First-principles data

Task: estimate the r2SCAN meta-GGA result for ZrSrSi2O7 [C2].
Answer: average QTAIM charge of Sr 1.66 e, average QTAIM charge of Zr 2.76 e, average QTAIM charge of Si 3.32 e and average QTAIM charge of O -1.58 e

Task: estimate the r2SCAN meta-GGA result for Ga2ZnSc [P4/mmm].
Answer: average QTAIM charge of Sc 1.41 e, average QTAIM charge of Zn -0.30 e and average QTAIM charge of Ga -0.56 e

Q: What does r2SCAN meta-GGA give for YMg3Rh8 [R3m]?
A: The average QTAIM charge of Y is 1.73 e, the average QTAIM charge of Mg is 1.62 e and the average QTAIM charge of Rh is -0.82 e.

Task: estimate the r2SCAN meta-GGA result for Au2Ba8Si [Cm].
Answer: average QTAIM charge of Ba 0.74 e, average QTAIM charge of Au -1.84 e and average QTAIM charge of Si -2.20 e

Task: estimate the r2SCAN meta-GGA result for CaCo2AsN [Cmcm].
Answer: average QTAIM charge of Ca 1.44 e, average QTAIM charge of Co 0.35 e, average QTAIM charge of As -0.72 e and average QTAIM charge of N -1.42 e

Q: What does r2SCAN meta-GGA give for RuMn5Ti6 [Immm]?
A: The average QTAIM charge of Ti is 1.15 e, the average QTAIM charge of Mn is -1.00 e and the average QTAIM charge of Ru is -1.90 e.

Q: What does r²SCAN+rVV10 give for Bi2PuLi2Na [P-3m1]?
A: The average QTAIM charge of Na is 0.78 e, the average QTAIM charge of Li is 0.86 e, the average QTAIM charge of Pu is 1.38 e and the average QTAIM charge of Bi is -1.94 e.

Q: What does r²SCAN+rVV10 give for C12H13ClN2OS [P-1]?
A: The average QTAIM charge of C is 0.24 e, the average QTAIM charge of H is 0.09 e, the average QTAIM charge of O is -1.21 e, the average QTAIM charge of N is -1.27 e, the average QTAIM charge of S is -0.05 e and the average QTAIM charge of Cl is -0.24 e.

Q: What does r2SCAN meta-GGA give for AuPt3Fe2 [P4/mmm]?
A: The average QTAIM charge of Fe is 0.84 e, the average QTAIM charge of Pt is -0.56 e and the average QTAIM charge of Au is -0.01 e.

Task: estimate the r2SCAN meta-GGA result for Cr5Te2Se6 [C2/m].
Answer: average QTAIM charge of Cr 1.17 e, average QTAIM charge of Te -0.54 e and average QTAIM charge of Se -0.80 e

Task: estimate the r2SCAN meta-GGA result for YZr2Pb [Cmcm].
Answer: average QTAIM charge of Y 1.59 e, average QTAIM charge of Zr 0.27 e and average QTAIM charge of Pb -2.08 e

Q: What does r2SCAN meta-GGA give for Re5Er12C15 [P-62m]?
A: The average QTAIM charge of Er is 1.75 e, the average QTAIM charge of Re is 0.25 e and the average QTAIM charge of C is -1.48 e.